Simulation summary

Crystal  Space group  Theory  Result
CsBa3Ga5Se10Cl2  P1  DFT-HSE06  calculated smallest direct gap 3.47 eV; calculated band gap with SOC 3.33 eV
CsO2  C2/m  DFT-r2SCAN  calculated smallest direct gap 0.75 eV
O7 Ta2 Th1  Cmcm, no. 63  DFT-HSE06  calculated smallest direct gap 4.60 eV; calculated band gap with SOC 4.37 eV
Ba1 O17 Si5 Y4  P21/m, no. 11  DFT-HSE06  calculated smallest direct gap 6.66 eV